Computed values

| Compound | System | Method | Remark | Result |
|---|---|---|---|---|
| a-HfO2 with a surface OH coverage of 6.7 per nm² | reaction O-H* + GaCl3 → O-GaCl2* + HCl at a full inhibitor layer of aniline (bound by aniline + OH* → C6H6N* + H2O; 4.2 per nm²), less one molecule per cell,, 1.19 nm² supercell, gas pressure 10 Pa | transition-state theory on r2SCAN+rVV10 | not checked against measurements; one patch of a glass that a learned potential made; with estimated vibrations | log10 of the net turnover frequency in s⁻¹ at 150 °C, neglecting competing reactions 4.3; log10 of the net turnover frequency in s⁻¹ at 250 °C, neglecting competing reactions 4.2; log10 of the net turnover frequency in s⁻¹ at 350 °C, neglecting competing reactions 4.0 |
| TiN(100) (clean surface) | reaction RuO4 → RuO3* + O* at a full inhibitor layer of (dimethylamino)dimethyl(octyl)silane (bound by SiMe2(nOct)(NMe2) → SiC12H28N* + ½ H2; 1.1 per nm²), 1.78 nm² supercell, gas pressure 10 Pa | transition-state theory on r2SCAN+rVV10 | not checked against measurements; from a constrained structure, not a true saddle; other bonds change too; with estimated vibrations | log10(k_rev/s⁻¹) at 250 °C 11.2; log10 of the reactive sticking probability at 250 °C 0.0 |
| amorphous SiO2 with 4.1 OH per nm² | reaction O-[C3H9Si]* + Ru(EtCp)(NC4H4) → O-Ru(NC4H4)* + [C3H9Si]EtCp (Ru(EtCp)(NC4H4) = (ethylcyclopentadienyl)(pyrrolyl)ruthenium) at a full inhibitor layer of (dimethylamino)trimethylsilane (bound by SiMe3(NMe2) + H* → SiC3H9* + C2H7N; 2.8 per nm²), 1.45 nm² cell | optB88-vdW//r2SCAN+rVV10 | not checked against measurements; from a constrained structure, not a true saddle; one patch of a glass that a learned potential made; the slab has a lower form | transition-state energy relative to the separated reactants 3.70 eV; activation energy from the adsorbed state 4.56 eV |